{"formula": "Si40O40N18C10H14 model of amorphous SiOCN with 11 at.% hydrogen", "case": "reaction Si-C + CH3OH → Si-OCH3 + H-C of one molecule with one Si-C bond, at one 1.91 Å bond picked for a low transition state, with the attacked Si bonded to 1 O and 3 C, and the leaving C to 4 Si at angles of 106°, 107° and 122° to the bond", "xc": "transition-state theory on r2SCAN+rVV10", "remark": "not checked against measurements; the glass is a bond-switching model; no tunnelling or back reaction", "log10 prefactor (s⁻¹, incl. ZPE term, 25 °C)": 13.6, "log10(k/s⁻¹) at 400 °C, with the molecule already next to the bond": -0.5, "log₁₀ k_eff (effective rate per bond in s⁻¹, equilibrium with 1 bar gas, 400 °C)": -4.1, "log10 prefactor (s⁻¹, incl. ZPE term, 400 °C)": 12.4, "log10(k/s⁻¹) at 900 °C, with the molecule already next to the bond": 4.7, "log₁₀ k_eff (effective rate per bond in s⁻¹, equilibrium with 1 bar gas, 900 °C)": -0.5}
{"formula": "a-CaMgSi2O6", "case": "reaction Mg-O + NH3 → Mg-NH2 + H-O of one molecule with one Mg-O bond, at one 1.96 Å bond picked as typical, with the attacked Mg bonded to 4 O, and the leaving O to 1 Si, 1 Mg and 1 Ca at angles of 104° and 127° to the bond", "xc": "transition-state theory on r2SCAN+rVV10", "remark": "not checked against measurements; a learned potential made the glass; other bonds change too; includes the molecule's move from another atom, where it may react more easily; the attacked bond doesn't fully break; no tunnelling or back reaction", "log10 prefactor (s⁻¹, incl. ZPE term, 25 °C)": 13.8, "log10 prefactor (s⁻¹, incl. ZPE term, 400 °C)": 13.3, "log10 prefactor (s⁻¹, incl. ZPE term, 900 °C)": 13.2}